Calculated properties

crystal & symmetry & case & method & remark & surface energy [J/m2] \\
\hline
PdNi$_2$S$_4$(001) & No. 74 & - & r2SCAN+rVV10 & - & 0.9 \\
Pt$_4$Rh$_4$V(110) & No. 139 & - & r2SCAN & - & 2.1 \\
Ir$_5$Y$_6$(013) & No. 71 & - & r2SCAN+rVV10 & - & 1.6 \\
tin diselenide(001) & No. 14 & - & r2SCAN+rVV10 & - & 0.1 \\
Ga$_6$Ba$_5$O$_{14}$(110) & No. 36 & - & r2SCAN & perhaps lowered by a distortion & 0.8 \\
ScHf2Sb & I-4 & (110) surface & r2SCAN & - & 1.3 \\
Pt3AuB & P-62m & (10-10) surface & r2SCAN & - & 1.4 \\
NiGdO$_2$(100) & No. 12 & - & r2SCAN+U & - & 0.7 \\
TbLiCs$_2$Cl$_6$(100) & No. 225 & - & r2SCAN & - & 0.2 \\
Hf$_4$SiN$_2$(130) & No. 63 & - & r2SCAN & - & 1.6 \\
SbAsTe3 & C2/m & (40-1) surface & r2SCAN+rVV10 & - & 0.3 \\
MgCu$_2$SiS$_4$(001) & No. 121 & - & r2SCAN & - & 0.4 \\
(0001) hexagonal TmMn6Ge6 surface & No. 191 & - & r2SCAN & - & 1.6 \\
BeCdSe$_2$(320) & No. 33 & - & r2SCAN & - & 0.4 \\
TaSr$_2$N$_3$(010) & No. 15 & - & r2SCAN & - & 0.8 \\
AuSi(010) & No. 63 & - & r2SCAN & - & 0.9 \\
lanthanum lutetium oxide(100) & No. 62 & - & r2SCAN & - & 1.2 \\
Ni$_2$CuO$_4$(310) & No. 227 & - & r2SCAN & - & 1.3 \\
C$_5$N$_4$(110) & No. 217 & - & r2SCAN & - & 0.1 \\
Rb3Se2S & P-62m & (11-21) surface & r2SCAN+rVV10 & - & 0.3 \\
SrCs$_2$P$_2$O$_7$(10-1) & No. 15 & - & r2SCAN+rVV10 & - & 0.6 \\
Sc3SnO & P4/mbm & (110) surface & r2SCAN & - & 1.2 \\
ordered CuAlTe$_{0.5}$Se$_{1.5}$(20-1) & No. 5 & - & r2SCAN & - & 0.4 \\
Al$_5$RuMn$_4$(001) & No. 47 & - & r2SCAN & - & 1.8 \\
AlZn$_2$Sc$_3$(110) & No. 65 & - & PBEsol & - & 1.6 \\
Bi$_2$Ba$_2$O$_5$(100) & No. 14 & - & r2SCAN & - & 0.3 \\
inverse spinel magnesium orthostannate(110) & No. 74 & - & r2SCAN+rVV10 & - & 1.5 \\
pyrochlore bismuth iridate(100) & - & - & r2SCAN & - & 1.3 \\
Al$_2$Ti$_3$(001) & No. 139 & - & r2SCAN & - & 2.1 \\
KSrBP2O8 & Cc & (021) surface & r2SCAN & perhaps lowered by a distortion & 0.7 \\
TlMoO$_6$P(011) & No. 70 & - & r2SCAN & perhaps lowered by a distortion & 0.3 \\
VHfSi(110) & No. 129 & - & r2SCAN & - & 2.5 \\